Simulation summary

- baddeleyite (zirconium(IV) oxide), substitutional As on the Zr site, charge -2, spin 1/2, about C1 symmetry, nucleus: Zr with 7 O at 2.06 to 2.28 Å, 3.16 Å from the atom with the most spin: PBEsol on HSE06 geometries (remark: this charge is never the stable one; the isotropic part is numerically unsure by about 3 MHz; the isotropic part lacks core polarization) isotropic hyperfine parameter a for zirconium-91 5.53 MHz
- hafnium zirconate (HfZrO₄) in #7, H-H pair (Hᵢ–Hᵢ), polar orthorhombic phase, Hf and Zr in alternate (001) planes, charge -1, spin 1/2, about C1 symmetry, nucleus: Zr with 1 H at 2.10 Å and 7 O at 2.10 to 2.37 Å, with the most spin: hybrid DFT (HSE06) (remark: hardly checked against measurements for such a metal; this charge is never the stable one; much of the isotropic part may be the PAW potential's error; the isotropic part is numerically unsure by about 3 MHz; the orbital term is left out, and may be large; the isotropic part lacks core polarization) isotropic hyperfine parameter a for zirconium-91 28.5 MHz